With r²SCAN+rVV10, we obtain for antipolar orthorhombic Pbca Hf0.5Zr0.5O2 with a lutetium cation fraction of 6.25% and a compensating oxygen-vacancy concentration of 1.56% of O sites (on a (111) polar-phase template at -2% epitaxial strain, in its own energetically favored orientation, one Hf15Zr15Lu2O63 quasirandom configuration) a mean Bader charge of Lu of 2.19 e, a mean Bader charge of Hf of 2.72 e, a mean Bader charge of Zr of 2.68 e and a mean Bader charge of O of -1.36 e.